DFT results

DFT (PBE) predicts that a two-dimensional crystal of dibismuth tritelluride has a unit cell dimension a of 4.429 Å and a thickness d from the bottommost to the topmost atom of 7.567 Å.